Calculated properties

Compound & Symmetry & Case & Functional & Remark & Result \\
\hline
Ca$_{2}$Hf$_{3}$O$_{8}$ & C2/m, #12 & - & MACE-MPA-0 (machine-learned potential) & - & bulk elastic modulus 118 GPa \\
GaAl$_{3}$BAs$_{5}$ & R3m, #160 & biaxial ε$_{∥}$ = +1.5%, (0001) plane & r2SCAN & - & calculated energy gap 0.43 eV \\
K$_{2}$SbBr$_{5}$ & C2, #5 & - & r2SCAN & - & a-axis lattice constant 14.03 Å; lattice constant b 6.226 Å; unit-cell edge length c 9.380 Å; D$_{calc}$ 2.900 g/cm^3; average distance from each atom to its closest neighbor 2.861 Å; conventional unit cell angle β 123.1 ° \\
Nb$_{2}$Ru$_{2}$CN & Imm2, #44 & - & mBEEF & - & electronic density of states near the Fermi level (within about 0.2 eV) 0.763 states/eV per atom \\
Hf$_{2}$WAl$_{3}$ & R-3m, #166 & - & PBEsol & - & bulk elastic modulus 151 GPa \\
La$_{2}$ZnGa$_{3}$Al$_{4}$ & P-4m2, #115 & - & HISS & - & electronic density of states near the Fermi level (within about 0.2 eV) 0.336 states/eV per atom \\
HgIn$_{2}$Se$_{4}$ & P-42m, #111 & - & PBEsol & - & formation enthalpy -0.43 eV atom⁻¹ \\
LiTaOsGe & F-43m, #216 & - & mBEEF & - & formation enthalpy -0.44 eV atom⁻¹ \\
ZrPb$_{2}$S$_{3}$Se$_{3}$ & P3m1, #156 & - & r2SCAN+D3(BJ) & - & average volume per atom 25.5 Å3/atom \\
ScAgAl & P-6m2 & - & PBEsol & - & min. optical phonon freq. at Γ (imag. as negative) 119.6 cm⁻¹; electronic mean free path ℓ at room temperature 4.365 nm \\
Zr3PdZn2 & P4mm & - & HSE06 & - & electronic density of states near the Fermi level (within about 0.2 eV) 0.557 states/eV per atom \\
YScGaN$_{3}$ & P3m1, #156 & +1.5% uniaxial deformation along [1-100] & r2SCAN & - & average volume per atom 11.9 Å3/atom \\
BiTe & Fm-3m & on the lattice of InTe & r2SCAN & - & average distance from each atom to its closest neighbor 3.114 Å; Bi-site bond length averaged over the 6 nearest neighbours 3.114 Å \\
Pb$_{5}$CdS$_{6}$ & C2/m, #12 & - & LDA & doubtful: it includes the strain energy of another functional's geometry & formation enthalpy -0.58 eV atom⁻¹ \\
B$_{2}$NP & P-4m2, #115 & biaxially strained by +3% in the (110) plane, cell otherwise fixed & PBEsol & - & min. optical phonon freq. at Γ (imag. as negative) 245.5 cm⁻¹ \\
PbSe$_{2}$ & I4/mcm, #140 & biaxial ε$_{∥}$ = +0.75%, (001) plane & r2SCAN & - & strain along the (001) plane normal -0.662 % \\
SrAgGaGe$_{2}$ & I-4m2, #119 & - & optB86b-vdW & - & electronic density of states near the Fermi level (within about 0.2 eV) 0.304 states/eV per atom \\
Cs$_{3}$Rb$_{3}$H$_{3}$BrCl$_{2}$ & Cm, #8 & - & AM05 & - & CBM effective mass 0.49 mₑ \\
BaGaAlSe$_{4}$ & P4/nbm, #125 & - & r2SCAN & - & formation enthalpy -1.40 eV atom⁻¹ \\
Ti$_{5}$Mo$_{3}$ & Im-3m, #229 & - & MACE-MPA-0 (machine-learned potential) & without LO-TO splitting & ω$_{max}$(Γ) 218 cm⁻¹ \\
Ba$_{3}$OS$_{2}$ & P-3m1, #164 & - & HSE06+BSE & - & index of refraction n at a wavelength of 589 nm accounting for electron-hole attraction 2.400 \\
TaAlB & Cmcm, #63 & - & r2SCAN & - & intrinsic resistivity at 300 K 16.4 μΩ-cm \\
La$_{6}$Ga$_{2}$NO & Fm-3m, #225 & - & LDA & doubtful & electronic density of states near the Fermi level (within about 0.2 eV) 0.529 states/eV per atom \\
Mg$_{2}$ScSn & P4/mmm, #123 & biaxial ε$_{∥}$ = +2.4%, (001) plane & SG4 & - & electronic density of states near the Fermi level (within about 0.2 eV) 0.395 states/eV per atom; mean carrier speed at the Fermi energy 6.206 10⁵ m/s; strain energy 10.29 meV per atom; mean in-plane stress (negative in compression) 3.093 GPa \\